r²SCAN with HSE06 band edges predicts that In incorporated on the Te sublattice (InTe) in paratellurite (O2Te) has an E_ZPL (hole capture, initial charge -3) of 2.87 eV, a relaxation energy for hole capture in charge state -3 of 0.91 eV, a mean phonon energy E_ph for capture of a hole by the -3 charge state of 45 meV, a lower bound on the Huang–Rhys factor S for hole capture in charge state -3 of 20.3, a classical barrier height E_b for nonradiative h⁺ capture at q = -3 of 1.04 eV and a 300 K emission peak width (FWHM) for capture of a VBM hole by the -3 charge state of 0.57 eV.
BEEF-vdW on rev-vdW-DF2 geometries gives an ordered monolayer of the alcohol C4H10O (R-OH → RO* + ½ H2, R = butyl) on pristine W(110) (4.04 molecules per nm², 2 per cell) (remark: this kind of calculation missed its lab check; such changes were mostly too negative) a work function difference (coated minus uncoated) of -2.13 eV.
ωB97X-D3(BJ) gives gaseous GaH3(OMe2)⁻ (doublet, in loosely held pieces, anion of: (dimethyl ether)trihydridogallium) (remark: the ion is at best metastable) a zero-point vibrational energy of 2.669 eV.
r²SCAN predicts that an O vacancy holding one H in amorphous In-Zn oxide (In:Zn = 1:2) (charge +1, with H bonded to In at 1.90 Å, In at 1.94 Å, and 2.50 Å from the nearest O) (remark: a learned potential made the glass; this method's wavenumbers just missed their lab check) has a maximum harmonic vibrational wavenumber of H of 1532 cm⁻¹ and a q_Bader(H) of -0.47 e.
HSE gives La on Zr's site in a stack of orthorhombic Hf0.5Zr0.5O2 between TiN(111) electrodes with 5.6 more O per nm² (2.9 Å from the electrode's outer plane at interface 2, at a site bonded to 6 O, 6.3×10¹³ per cm²) (remark: one site in one model; run without spin) a number of electrons transferred from the defect to the electrode (Bader) of -0.41 and a Bader partial charge of La of 2.17 e.
r²SCAN gives NTi (space group Fm-3m, No. 225) (under a constant hydrostatic pressure of 8 GPa, in shear on (110) along [1-10], other stresses relaxed, stress and strain counted from the hydrostatic state) (remark: not checked against measurements; approximate; only a few wavevectors were tested) a soft-phonon-limited theoretical strength (true stress) of 30.9 GPa and an engineering shear strain γ at first instability of 13.4 %.
transition-state theory on RPBE//r²SCAN+rVV10 predicts that the reaction Si2H6(g) + H* → SiH3* + SiH4(g) (exchange with a surface group; the molecule's Si atom gives one of its own H atoms to the leaving group, and takes the surface's) at a surface Si atom on H-covered Si(001)-2×1, strained by −1.5% in its plane (2.29 nm² cell) (remark: not checked against measurements) has a log10 of the rate in s⁻¹ per unoccupied site for gas-phase reactant at 1 Torr crossing the barrier at 400 °C of -12.5, a log10 of the rate in s⁻¹ per unoccupied site for gas-phase reactant at 1 Torr crossing the barrier at 600 °C of -9.0, a log10 of the rate in s⁻¹ per unoccupied site for gas-phase reactant at 1 Torr crossing the barrier at 800 °C of -6.8 and a log10 of the rate in s⁻¹ per unoccupied site for gas-phase reactant at 1 Torr crossing the barrier at 1000 °C of -5.2.
r²SCAN with a full core hole predicts that the O atom (of those within 4 Å) whose 1s level changes most at an O vacancy (charge +2) in amorphous In2O3 (remark: such values missed their lab check; a learned potential made the glass; some sites aren't minima in HSE06; some sites include a lasting rearrangement of the glass) has a mean O K-edge absorption onset over 16 sites (cross-section threshold 0.25 Mb, 1 eV broadening, calibrated to the measured ZnO peak) of 531.22 eV, a minimum O K-edge absorption onset over 16 sites (cross-section threshold 0.25 Mb, 1 eV broadening, calibrated to the measured ZnO peak) of 530.61 eV, an O K-edge onset (σ = 0.25 Mb, 1 eV broadening, calibrated to expt. ZnO peak, max. of 16 sites) of 532.05 eV, a 1σ width of the distribution of O K-edge absorption onset energies over 16 sites of 0.37 eV, an O K-edge XAS onset energy averaged over the 9 sites coordinated by 3 In (at a cross section of 0.25 Mb, broadened by 1 eV, aligned to the experimental ZnO peak) of 531.08 eV and an O K-edge XAS onset energy averaged over the 7 sites coordinated by 4 In (at a cross section of 0.25 Mb, broadened by 1 eV, aligned to the experimental ZnO peak) of 531.41 eV.
LAK on r²SCAN geometries gives InGaZnO4 (R3m) containing 1.4×10²¹ cm⁻³ of Si_In defects (11.1% of In sites) (crystal with Ga and Zn in separate layers, periodic array of neutral dopants, at the undoped r2SCAN lattice, no spin-orbit coupling) (remark: not checked against measurements) a calculated energy gap of the pure host crystal of 1.981 eV.
HSE06 (partly with r²SCAN force constants) + T-matrix and Boltzmann transport predicts that C incorporated on the Ga sublattice (CGa) in AsGa (charge +1, no free-carrier scattering, 1e20 defects/cm³) (remark: the same calculation in r2SCAN missed its lab check on dopants that give free carriers) has an average defect scattering rate of 0.5 THz phonons from mass contrast alone of 0.0070 ns⁻¹, an average defect scattering rate of 1 THz phonons from mass contrast alone of 0.12 ns⁻¹, an average defect scattering rate of 1.5 THz phonons from mass contrast alone of 0.73 ns⁻¹, an average defect scattering rate of 2 THz phonons from mass contrast alone of 4.0 ns⁻¹, an average defect scattering rate of 3 THz phonons from mass contrast alone of 35 ns⁻¹ and an average defect scattering rate of 4 THz phonons from mass contrast alone of 13 ns⁻¹.
detailed balance with unit sticking on rev-vdW-DF2 gives the AlCl3 adsorbate on Ru(0001) (remark: this method missed its lab check on binding energies; some starts fell apart, so it may be short-lived) a log₁₀ of the desorption rate coefficient in s⁻¹ at 200 °C of -7.7, a log₁₀ of the desorption rate coefficient in s⁻¹ at 300 °C of -3.6 and a log₁₀ of the desorption rate coefficient in s⁻¹ at 400 °C of -0.7.
scalar-relativistic r²SCAN predicts that an isolated pair of neutral In and Bi atoms (lowest electronic state found, positive if the Bi end is positive) has a dipole moment at a separation of 2.6 Å of -1.47 D.